ωB97M-V/C-PCM//B3LYP-D4 gives rupture of the W–O linkage of WO2(OH)-OWO2OH (a molecular model of WO3) in water on attack by HO2⁻ (whose O–O linkage stays intact) (3 further explicit waters, etchant at 1 mol/L, a path on which the metal first binds the new group) (remark: this method missed its lab check; the metal has fewer neighbors than in many solids, so may react far more easily than its film; the metal may hold too few waters; ωB97M-V's barriers on metals are below measured ones; forms with a further bridge, which can be much lower, were left out) an activation free energy at 25 °C (largest rise from the reactants or any earlier minimum) of 49.4 kJ/mol and a log10 of the reaction rate per bond in 1/s from the Eyring equation at 25 °C with 1 M etchant of 4.1.
HSE06-D3(BJ)//r2SCAN+rVV10 gives the reaction O-H* + SiCl4 → O-SiCl3* + HCl (first ligand exchange) on chlorinated α-Al2O3(0001) carrying 5.1 terminal Cl and 5.1 μ-OH groups per nm² (1.37 nm² cell) a calculated E_gap (thin slab, incl. surface states, before reaction) of 6.88 eV, a vacuum-aligned highest occupied eigenvalue of the initial slab of -9.46 eV, an E_LUMO − E_vac of the slab before reaction of -2.58 eV, a calculated E_gap (thin slab, incl. surface states, after reaction, any gas product removed) of 5.57 eV, a highest occupied orbital energy E_HOMO of the reacted slab (vacuum level at zero, any gaseous product desorbed) of -8.67 eV and a post-reaction slab LUMO (vs. vacuum, any volatile product removed) of -3.10 eV.
TASK on r2SCAN geometries predicts that heavily doped InSb (F-43m) with 3.12% substitution of In by Tl ([Tl] = 4.5×10²⁰ cm⁻³) (periodically arranged neutral impurities, cell dimensions from r2SCAN+rVV10 for the undoped crystal, no spin-orbit interaction) (remark: not checked against measurements) has a number of free carriers each dopant contributes to the host bands of 0.00.
LAK on r2SCAN geometries gives an In atom (bonded to 5 O; 2.16 Å from the defect) at an O vacancy with one H 2.5 Å away (charge -1; as H on metal; the missing O was bonded to 3 In; the metals nearest to the vacant site are In at 1.9 Å, In at 2.2 Å, In at 2.4 Å, In at 2.5 Å and Ga at 3.6 Å) in amorphous mixed oxide of indium, gallium and zinc in the atomic proportions 5:1:6 (remark: such values missed their lab check, which had only other elements; a learned potential made the glass; it may ionize in a larger cell; metals trap two of the electrons, and in HSE06 such forms are almost never as stable as charge +1; includes a lasting rearrangement of the glass) a ¹¹⁵In quadrupole coupling C_Q (eQV_zz/h) of -202 MHz.
PBEsol ΔSCF on r2SCAN+rVV10 geometries gives a surface Ge atom (bonded to 3 Ge, and to Cl of the adsorbate; 0.5 Å below the adsorbate-free surface's top heavy atom) beside reacted PCl3 (split into Cl2P (on Ge) and Cl (on Ge)) on Ge(100)-p(2×2) (clean, buckled dimers) (coverage 0.78 per nm²) (remark: its lab check passed, but had no case like this; a 3p hole stands in for the 3d one; other products may be lower) a Ge 3d5/2 core ionization energy (relative to the vacuum level of the surface with no adsorbate, calibrated using one experimental peak) of 34.25 eV and a Ge 3d5/2 CLS relative to the substrate component of 0.43 eV.
HSE06 at r2SCAN's lattice gives a Si–vacancy defect pair (SiLa–VO) in hexagonal La2O3 in P-3m1 (charge +2, at a 6-fold site of O, C1 but nearly Cs symmetry, local vibrational mode: the 2nd highest of 4, mainly a stretch of O-Si) (remark: its lab check passed, but had no case like this) a harmonic wavenumber ν̃ of 863 cm-1.
ωB97M-V/SMD//B3LYP-D4 with 12 explicit outer waters predicts that the aqueous [Pb(C2H3O2)2(H2O)] complex (roughly square pyramidal, singlet, ligand bound by 4 carboxyl O; ligand, in any protonation state: acetate) has a total IAO charge on the outer water molecules of -0.16 e.
r²SCAN predicts that Al substituting for Si at the coincidence NiSi2–TiN interface (Si-terminated NiSi2(111), Ti-terminated TiN(111)) (substituting for Si 2.6 Å from the interface plane, one solute atom per 0.88 nm², matched at 7:12 surface cells, rotated by 10.9°, TiN strained by -2.8% and -2.8%) (remark: not checked against measurements; an idealized interface, with no sites tried inside the TiN) has a segregation energy E_seg (zero: solute substituting in bulk NiSi2, negative: bound) of 0.24 eV.
RPBE//rev-vdW-DF2 predicts that the reaction SiH4* + Br* → SiH3* + HBr* on Mo/Si-terminated tetragonal MoSi2(110) (remark: not checked against measurements) has a ΔE_rxn (species adsorbed separately) of 1.20 eV.
HSE06 on r2SCAN geometries gives an In atom (bonded to 6 O; to 5 O without the defect; 2.52 Å from the defect) at interstitial H (charge +1; as a hydroxyl; nearest metals In at 2.5 Å, In at 2.5 Å, In at 2.8 Å, In at 3.0 Å and In at 3.3 Å) in amorphous mixed oxide of indium, gallium and zinc in the atomic proportions 4:1:1 (remark: such values missed their lab check, which had only other elements; a learned potential made the glass) a ¹¹⁵In quadrupole coupling C_Q (eQV_zz/h) of 284 MHz.
DD-r2SCAN gives an Y–vacancy defect pair (YHf–VO) in baddeleyite-type HfO2 (in its lowest form at each charge) (remark: not checked against measurements) a P_min (q = -1, EF at VBM), lowest principal value of the elastic dipole tensor Pij (P > 0 for expansion) of 2.7 eV, a middle of the three eigenvalues of the elastic dipole P, charge state q = -1, Fermi level pinned at the VBM, P > 0 for expansion of 6.0 eV and a largest principal elastic dipole component, q = -1, Fermi level referenced to and set at the VBM (positive sign for lattice dilation) of 11.7 eV.
r²SCAN gives vacancy-mediated migration of Os in Re in P63/mmc (on Re's site, paired with a vacancy of Re) an osmium Bader net charge in the minimum-energy state of -0.51 e, an Os magnetic moment in the lowest-energy configuration of 0 μ_B, a defect-induced volume change upon relaxation, lowest-energy state of -5.5 Å3 and a d_min(Os-Re) in the lowest-energy configuration of 2.70 Å.